First-principles data

SevenNet-l3i5 (machine-learned potential) run on strontium calcium oxide SrCaO2 (I4_1/amd) finished: formation energy = -2.8 eV/atom
LDA run on Co2NiAl (P4/mmm) (remark: without LO-TO splitting) finished: highest Γ-point phonon frequency = 366 cm⁻¹
MACE-MPA-0 (machine-learned potential) run on Ca-La-Au-Zn compound CaLaAuZn (F-43m) finished: average volume per atom = 26 Å³ per atom
HSE06+D3(BJ) run on IrRh2P3I5Cl (Cm) finished: average volume per atom = 24 Å³ per atom
HSE run on Ti4AuC2S (P-6m2) finished: electronic DOS in a window of about ±0.2 eV centered on the Fermi energy = 0.463 states/eV per atom
r²SCAN run on lithium potassium aluminum chloride LiK2AlCl6 (Fm-3m) finished: formation energy = -2.0 eV/atom
PET-OMat-S (machine-learned potential) run on Ta-Zr compound TaZr2 (Cmmm) finished: frequency of the lowest Γ-point optical mode (negative values denote imaginary frequencies) = -47.90 cm⁻¹
MACE-MPA-0 (machine-learned potential) run on scandium molybdenum nitride ScMoN3 (Ama2), +1.5% (100) biaxial strain finished: E_strained − E_unstrained = 2.662 meV per atom, mean in-plane normal stress in the tension-positive convention = 2.070 GPa
GGA-PBEsol run on Nb-Mo compound NbMo3 (P4/mmm) finished: Θ_D (elastic) = 444.9 K
r²SCAN run on scandium hafnium nitride ScHf3N4 (Cmmm) finished: electronic DOS in a window of about ±0.2 eV centered on the Fermi energy = 0.266 states/eV per atom
MACE-MPA-0 (machine-learned potential) run on Sc-Ru-Zn-Ga compound Sc2Ru4ZnGa (P4/mmm) finished: polycrystalline shear modulus in the Voigt-Reuss-Hill approximation = 61.11 GPa, Young's modulus (Voigt–Reuss–Hill average) = 160.9 GPa, elastic stiffness constant C11 = 232.6 GPa, elastic stiffness constant C12 = 95.05 GPa, elastic stiffness constant C13 = 111.5 GPa, elastic stiffness constant C33 = 215.6 GPa
rev-vdW-DF2 run on AuAg (P-6m2) (remark: without LO-TO splitting) finished: highest Γ-point phonon frequency = 141 cm⁻¹
GGA-PBEsol run on CaMo2O4 (I41/amd) finished: Θ_D (elastic) = 395.0 K
SCAN+rVV10 run on TiSe2 (P42/mnm) finished: electronic DOS in a window of about ±0.2 eV centered on the Fermi energy = 0.138 states/eV per atom
GGA-PBEsol run on KNaMgTe2 (I-4m2) finished: elastic stiffness constant C44 = -0.57 GPa
GGA-PBEsol run on BaSrBr2I2 (Imma) finished: aggregate shear-wave velocity V_S = 1.262 km s⁻¹, Θ_D (elastic) = 129.3 K